formula & symmetry & system & functional & remark & result \\
\hline
HgGeS & - & (11$\bar{2}$0)-cut slab, thickness of about 9 Å, with substitution of the outermost Ge by Si & HSE06 & - & calculated min. direct gap 1.305 eV \\
monoclinic CaMgF$_4$ & C2/c & (001) facet, slab thickness = 7.8 Å & HSE06 & - & ionization energy 9.02 eV \\
trigonal NaGeBiTe$_3$ & P3m1 & (11$\bar{2}$0) facet, slab thickness = 6.5 Å & PBEsol & - & surface formation energy 0.44 J m-2 \\
MgCu3Zn2 & - & (10-10) film, about 11 Å thick, with Pt for the outermost Cu & PBEsol & - & WF 4.57 eV \\
W3Mo3Pt2 & P4mm & Ga substituting for Pt (next to 4 Mo and 8 W), 1 in 8 & r2SCAN+SOC & - & energy of substitution 0.39 eV \\
tetragonal Ti$_2$Ni$_2$Sn & P4$_2$/mnm & (100) facet, slab thickness = 10.1 Å & PBEsol & - & surface formation energy 2.14 J m-2 \\
cubic LiNbOsSn & F$\bar{4}$3m & - & HISS & - & average electron effective mass 0.41 mₑ \\
trigonal Cd$_2$HgSSe$_2$ & P3m1 & (11$\bar{2}$0) facet, slab thickness = 8.5 Å & TASK & - & calculated min. direct gap 2.070 eV \\
Pt4Ag2Se3S3 & P3m1 & - & TPSS & doubtful: the gap is so narrow that the bands may be inverted & directionally averaged hole effective mass (harmonic mean) 0.711 mₑ \\
ZnCdSb2Te4Cl2 & C2/m & - & HSE06 & doubtful: the cell and its end members may not have kept one structure & enthalpy of mixing ΔH$_{mix}$ from the C2/m end members CdSbTe$_2$Cl and ZnSbTe$_2$Cl 14.61 meV per atom \\
hexagonal Al$_5$Si & P$\bar{6}$2m & (10$\bar{1}$0) facet, slab thickness = 16.9 Å & HSE12s & - & WF 4.12 eV \\
monoclinic Ag$_2$GeS$_3$ & Cm & magnesium dopant on a silver site, 1 in every 12 substituted & r2SCAN & doubtful & energy of substitution -1.86 eV \\
orthorhombic NbVO$_5$ & Pmn2$_1$ & - & PET-OMAD-S+D3(BJ) (machine-learned potential) & - & incompressibility 133 GPa \\
monoclinic AgGeSiP$_3$ & Cm & (010) facet, slab thickness = 7.5 Å & PBEsol & - & surface formation energy 0.69 J m-2 \\
orthorhombic BaPd$_3$Ge & Imma & silicon dopant on a germanium site, 1 in every 6 substituted & r2SCAN & - & electronic density of states near the Fermi level (within about 0.4 eV) 0.396 states/eV per atom \\
tetragonal MgAu$_{14}$Cu & P4/mmm & zinc dopant on a gold site (site 4 of 5), 1 in every 28 substituted & LDA & - & electronic density of states near the Fermi level (within about 0.4 eV) 0.293 states/eV per atom \\
orthorhombic Hf$_2$ZrN$_4$ & Cmcm & - & r2SCAN & - & calculated largest E$_g$ near the Fermi energy 0.244 eV; calculated gap between the highest occupied and lowest unoccupied levels 0.244 eV \\
Sr2ScO3Cl & P4/nmm & (100) surface, 8.1 Å film & r2SCAN & - & ionization energy 5.10 eV \\
tetragonal Ba$_2$Y$_2$Ge$_2$O & I4/mmm & (100) facet, slab thickness = 7.0 Å & r2SCAN & - & calculated band gap 0.00 eV \\
rhombohedral CaMgSc$_2$Zn$_4$ & R$\bar{3}$m & - & SevenNet-0 (machine-learned potential) & - & VRH shear modulus G 19.80 GPa; aggregate Young's modulus Y (VRH) 53.49 GPa; elastic constant C$_{11}$ 95.82 GPa; elastic constant C$_{12}$ 52.03 GPa; elastic constant C$_{13}$ 45.84 GPa; elastic constant C$_{33}$ 69.66 GPa \\
Y2RuF2 & I4/mmm & - & PET-MAD-S 1.6 (machine-learned potential) & - & mean atomic volume 16.2 Å^3/atom \\
tetragonal HfPdCu & I4mm & (110) facet, slab thickness = 11.9 Å & r2SCAN+SOC & - & electronic density of states near the Fermi level (within about 0.2 eV) 0.485 states/eV per atom \\
CuGeO3 & P21/c & (010) surface, 6.8 Å film & r2SCAN+D3(BJ) & - & ionization energy 7.03 eV \\
double perovskite MgNd$_2$TiO$_6$ & - & (010) facet, slab thickness = 5.6 Å & PBEsol & - & surface formation energy 1.12 J m-2 \\
Sc2GeO5 & C2/c & - & HSE06 & - & lattice constant a 10.91 Å; b 10.48 Å; lattice parameter c 10.65 Å \\
tetragonal Hf$_2$CuIn & I4/mmm & - & PET-OMat-S (machine-learned potential) & - & incompressibility 107 GPa \\
rhombohedral Sc$_4$Pd$_2$AgIn & R$\bar{3}$m & (10$\bar{1}$0) facet, slab thickness = 4.1 Å & PBEsol & - & surface formation energy 1.39 J m-2 \\
monoclinic In$_3$Al$_4$P$_2$As$_5$ & Cm & - & PBEsol & - & average electron effective mass 0.08 mₑ \\
rhombohedral CsIF$_6$ & R$\bar{3}$ & - & HISS & - & calculated band gap 5.81 eV \\
Mg3Zr & P4/mmm & neutral Mg vacancy (next to 12 Mg), 48-atom cell, Zr-rich & r2SCAN & - & E$_{form}$ 1.14 eV \\
monoclinic CaY$_3$Bi$_4$ & P2/c & - & optB88-vdW & doubtful: it includes the strain energy of another functional's geometry & enthalpy of formation -0.92 eV/atom \\
tetragonal FeRh$_2$Co & I$\bar{4}$m2 & (100) facet, slab thickness = 3.6 Å & HSE06 & - & calculated band gap 0.00 eV \\